Simulation summary

Task: estimate the DFT-LDA result for langasite-type Sr3Ga3Si2TaO14 (remark: doubtful: it includes the strain energy of another functional's geometry).
Answer: formation enthalpy -3.02 eV/atom

Q: What does GGA-PBE give for orthorhombic IrCuAl2 (Cmmm, #65) (remark: doubtful: it includes the strain energy of another functional's geometry)?
A: The formation enthalpy is -0.41 eV/atom.

Task: estimate the DFT-LDA result for trigonal Al3PAs2 (P3m1, #156).
Answer: formation enthalpy -0.51 eV/atom

Q: What does r²SCAN give for GeSiO4 (Cc)?
A: The formation enthalpy is -2.39 eV/atom.

Task: estimate the GGA-PBE result for orthorhombic Ba2ScNbO6 (Pmm2, #25).
Answer: formation enthalpy -3.07 eV/atom

Task: estimate the GGA-PBEsol result for trigonal InFe2GaO6 (P-3m1, #164) (magnetic ordering: ferromagnetic).
Answer: formation enthalpy -1.46 eV/atom

Task: estimate the r²SCAN result for rhombohedral Sn4As3 (R-3m, #166) (remark: doubtful: it includes the strain energy of another functional's geometry).
Answer: formation enthalpy -0.06 eV/atom

Task: estimate the GGA-PBEsol result for orthorhombic Y2HfNb (Pmm2, #25).
Answer: formation enthalpy 0.26 eV/atom

Q: What does revPBE give for tetragonal Pb2HfSnO6 (P4/mmm, #123) (remark: doubtful: it includes the strain energy of another functional's geometry)?
A: The formation enthalpy is -1.80 eV/atom.

Q: What does MACE-MPA-0 (machine-learned potential) give for PbAl2TiO6 (P4/mmm)?
A: The formation enthalpy is -2.31 eV/atom.

Q: What does PBE+D3(BJ) give for trigonal VAsCl (P3m1, #156)?
A: The formation enthalpy is -0.56 eV/atom.

Task: estimate the GGA-PBE result for rhombohedral Al2AsSb (R3m, #160).
Answer: formation enthalpy -0.30 eV/atom